Computed values

We ran transition-state theory on r²SCAN+rVV10 on the reaction TiCl4 → TiCl3* + Cl* on amorphous TiO₂ with 4.1 OH/nm² (1.46 nm² supercell, gas pressure 10 Pa) (remark: this method missed its lab check on sticking probabilities; one patch of a glass that a learned potential made; the adsorbed molecule has a nearly broken bond; the product can fall back, so it assumes a further step that takes 1 s; with estimated vibrations) and found that its log₁₀ of the net reaction rate per surface site (s⁻¹) at 150 °C, side reactions ignored is -2.5, its log₁₀ of the net reaction rate per surface site (s⁻¹) at 250 °C, side reactions ignored is -2.1, its log₁₀ of the net reaction rate per surface site (s⁻¹) at 350 °C, side reactions ignored is -3.5 and its log₁₀ of the net reaction rate per surface site (s⁻¹) at 450 °C, side reactions ignored is -4.8.

When the gas-phase dissociative ionization e⁻ + TiI → Ti + I⁺ + 2 e⁻ is calculated with ωB97M-V//ωB97X-D3(BJ) (remark: not checked against measurements; includes a large, rough spin-orbit shift; a ground state's spin is unsure), the thermodynamic threshold (T = 0 K) is 13.17 eV.

When an O atom (bonded to O, and to N of the surface) of intact adsorbed O2 on bare (0001)-oriented β-Si₃N₄ surface (at a coverage of 0.67/nm²) is calculated with HSE06 ΔSCF on r²SCAN+rVV10 geometries (remark: its lab check passed, but had no case like this; the surface is metastable, as it has a lower form; at best metastable, as a reacted form is lower; less sure, as electrons probably drifted into a level that the hole pulls down), the O 1s binding energy (referenced to the vacuum level of the adsorbate-free surface, calibrated to one measured line) is 539.84 eV.

When oxygen-vacancy–sulfur complex near the interface of an amorphous Al₂O₃ film on amorphous InGaZnO₄ (a-InGaZnO₄ side of interface 2, d = 0.7 Å) is calculated with TASK (remark: one site in one model; the glass itself may hold the carrier; includes a wider rearrangement of the stack; an unsure charge correction; the same calculation in HSE06 missed its lab check), the (+4/0) charge transition level above the a-InGaZnO₄ VBM is 0.91 eV.

We ran BEEF-vdW on rescaled rev-vdW-DF2 geometries on Ga in place of one Mo atom 1.7 Å below the Si-terminated hexagonal MoSi2(10-11) surface (Ga relaxes off the site) (remark: the same calculation in rev-vdW-DF2 missed its lab check on pure metals) and found that its energy change on replacing one molybdenum atom with gallium drawn from gaseous GaH₃ less 3/2 H₂, the removed atom going to solid molybdenum is 0.36 eV and its solute segregation energy (zero at the corresponding site 4.6 Å deep, negative where this site is more stable) is -2.27 eV.

When the band of the Al-O stretch of OH bonded to two Al (mixed with the motion of the slab's own bonds; one mode per cell) at the reacting site after the step O-H* + SiMe3Cl → O-SiMe3* + HCl on hydroxylated α-Al₂O₃(0001) (15.3 bridging OH/nm²) (lateral cell size 1.4 nm²) is calculated with r²SCAN+rVV10 (remark: such values missed their lab check in r2SCAN+rVV10; the product may have lower forms; less sure, as it couples to atoms that were held), the harmonic vibrational frequency is 665 1/cm.

We ran r²SCAN+rVV10 on the etch step HCl(g) → Cl (on 3 Re) + H (on 3 Re) (HCl breaking its H-Cl bond) on bare Re(0001) (1.05 nm² cell) (remark: not checked against measurements) and found that its adsorption energy of the reactant in the initial state, negative when bound is -0.40 eV and its reaction energy relative to the separated reactants is -2.58 eV.

When the electron-induced cleavage of a free Fe(CO)₃(OH₂) molecule into neutral Fe(CO)₃, the H₂O⁺ fragment ion and 2 outgoing electrons is calculated with ωB97M-V//ωB97X-D3(BJ) (remark: not checked against measurements), the thermodynamic threshold (T = 0 K) is 13.23 eV.

We ran optB88-vdW//rev-vdW-DF2 on the reaction Ru(C6H6)(chd)* + O* → Ru(cyclo[CCHCHCHCHCH])(chd)* + OH* on Ru(10-15) (chd: 1,3-cyclohexadiene) (remark: the same calculation in rev-vdW-DF2 missed its lab check) and found that its Ea relative to separately adsorbed reactants is 1.22 eV.

When molybdenum at the niobium position (Mo(Nb)) in ferroelectric NbLiO₃ (R3c) is calculated with r²SCAN (remark: the spin is unsure), the unpaired electron number in the q = +1 state is 0.0, the unpaired electron number in the q = 0 state is 1, the unpaired electron number in the q = -1 state is 2, the unpaired electron number in the q = -2 state is 3, the local magnetic moment on the Mo atom in charge state 0, within its PAW sphere is 0.73 Bohr magnetons and the local magnetic moment on the Mo atom in charge state -1, within its PAW sphere is 1.42 Bohr magnetons.

We ran LC-ωPBE-D3(BJ)/SMD//B3LYP-D4 on the aqueous cleavage of the Si-C bond of SiF3-CH3 (a cluster model of a low-k organosilicate) by acid hydrolysis with H3O⁺ (3 further explicit waters, etchant at 1 mol/L, associative path) (remark: this method missed its lab check; the change with temperature is unreliable; probably too high, as the hydronium must stay beside the bond) and found that its base-10 logarithm of the per-bond Eyring rate in s⁻¹ at 80 °C and an etchant concentration of 1 mol L⁻¹ is -15.8 and its base-10 logarithm of the per-bond Eyring rate in s⁻¹ at 160 °C and an etchant concentration of 1 mol L⁻¹ is -12.5.

We ran scalar-relativistic Hartree-Fock on a pair of neutral K and Rb atoms in vacuum (state: lowest found, energy reference: free atoms) (remark: not checked against measurements) and found that its pair potential V(r) at r = 1.2 Å is 76.56 eV, its pair potential V(r) at r = 1.3 Å is 56.24 eV, its pair potential V(r) at r = 1.4 Å is 41.33 eV, its pair potential V(r) at r = 1.5 Å is 30.61 eV, its pair potential V(r) at r = 1.6 Å is 22.73 eV and its pair potential V(r) at r = 1.8 Å is 12.59 eV.

We ran PBE0-D3(BJ) on gaseous Si(SH)4 and found that its distance from the central Si to the ligand S atom is 2.127 angstrom, its IAO atomic charge at the Si center is 0.80 e and its net Bader charge on the Si center is 2.69 e.

We ran r²SCAN ΔSCF on HSE06 geometries on the mean line of the regular Si atoms inside the amorphous SiO2 in a stack of bilayer of a-HfO₂ on top of a-SiO₂ (remark: one small model of the interface) and found that its Si 2p BE vs. amorphous HfO₂ VBM (calibrated to one measured line) is 100.88 eV.

We ran LAK on r²SCAN geometries on a Zn atom (bonded to 3 O; 3.46 Å from the defect) at an O vacancy (charge +2; the missing O was bonded to 2 Ga and 1 Zn; nearest metals Ga at 2.3 Å, Zn at 2.4 Å, Ga at 2.4 Å, Ga at 3.1 Å and In at 3.5 Å) in InGaZnO₄ with an amorphous structure (remark: such values missed their lab check; a learned potential made the glass) and found that its ⁶⁷Zn quadrupole coupling constant (C_Q) is 51.8 MHz.

We ran r²SCAN on the asymmetric 38.8° grain boundary (-8 -11 10)/(16 -5 -2) (Σ95) in fcc Rh (remark: a lower structure may exist) and found that its maximum interstitial hole radius, hole centre to nearest atom centre is 2.19 angstrom.

We ran RPBE at r²SCAN's lattice on beryllium at the gallium position complexed with hydrogen at an interstitial site (Be(Ga)–Hᵢ) in β-Ga₂O₃ (charge 0, at a 4-fold site of Ga, Cs symmetry, local vibrational mode: the highest of 3, mainly a stretch of O-H) and found that its harmonic frequency is 3587 1/cm.

We ran LAK on r²SCAN geometries on an O atom (neighbours Zn at 1.96 Å (which has 4 O), Zn at 1.98 Å (4 O), Zn at 1.99 Å (4 O), In at 2.21 Å (4 O); 3.1 Å from the defect) at an O vacancy (charge +1; the missing O was bonded to 1 In and 3 Zn; nearest metals Zn at 2.0 Å, In at 2.0 Å, Zn at 2.3 Å, Zn at 2.4 Å and Zn at 3.6 Å) in amorphous InZnO_x (In/Zn = 1/5) (remark: not checked against measurements; a learned potential made the glass; this form is never the stable one in HSE06) and found that its Fermi contact coupling A_iso of ¹⁷O is -31.8 MHz, its ¹⁷O hyperfine principal value (smallest in magnitude) is -23.4 MHz, its principal ¹⁷O hyperfine coupling constant of intermediate magnitude is -23.5 MHz and its largest-magnitude ¹⁷O A-tensor principal component is -48.7 MHz.

When COOH* on Si-terminated CoSi₂(111) is calculated with RPBE//rev-vdW-DF2 (remark: the same calculation in rev-vdW-DF2 missed its lab check), the reaction energy to form it from the gases H₂O, CH₄ and H₂ is 2.07 eV.

We ran r²SCAN+rVV10//rev-vdW-DF2 on the reaction MoO2(acac)2(g) + 1/4 O2(g) → Mo(s) + 7/2 CH3CHO(g) + 3 CO(g) (acac: acetylacetonate) (remark: this method missed its lab check, putting depositions too far uphill) and found that its ΔE_elec of reaction is 6.25 eV, its ΔrG at 200 °C, pi = 1 bar for every gas is 1.59 eV, its ΔrG at 300 °C, pi = 1 bar for every gas is 0.72 eV and its ΔrG at 400 °C, pi = 1 bar for every gas is -0.14 eV.

We ran transition-state theory on r²SCAN+rVV10 on RuO4 adsorbed on a full inhibitor layer of 1,3-dimethylimidazol-2-ylidene (bound by IMe → C5H7N2* + ½ H2; 3.4 per nm²) on pristine Cu(111) (lateral cell area: 1.48 nm²) (remark: not checked against measurements; the inhibitors move aside, over an unknown barrier; with estimated vibrations) and found that its activation energy of non-dissociative desorption at 250 °C (Arrhenius) is 3.41 eV, its log10 of the pre-exponential factor for molecular desorption in s⁻¹ at 250 °C is 17.0, its log10 of the molecular desorption rate constant in s⁻¹ at 150 °C is -23.6, its log10 of the molecular desorption rate constant in s⁻¹ at 250 °C is -15.8 and its log10 of the molecular desorption rate constant in s⁻¹ at 350 °C is -10.5.

We ran r²SCAN on interstitial F at the Σ5 (310)[001] symmetric tilt grain boundary in fluorite NiSi₂ (most energetically favourable interstice, solute density of one atom per 0.92 nm²) (remark: not checked against measurements) and found that its energy change on segregation from an interstitial site in bulk NiSi₂ (negative if energetically favourable) is -2.40 eV.

When gaseous Ag(PH3) (name: (phosphine)silver) is calculated with ωB97M-V//ωB97X-D3(BJ) (remark: not checked against measurements), the IP_vert is 5.70 eV, the AIE is 5.66 eV, the vertical electron affinity EA_v is 0.43 eV, the AEA to a weakly bound anionic complex of fragments is 1.06 eV and the vertical detachment energy (VDE) of the anion as a loosely bound fragment complex is 1.19 eV.

When gaseous YCp2 (name: bis(cyclopentadienyl)yttrium) is calculated with ωB97M-V//ωB97X-D3(BJ) (remark: not checked against measurements; spin-contaminated), the vertical electron affinity EA_v is 0.17 eV, the EA_ad is 0.31 eV and the VDE of the anion is 0.31 eV.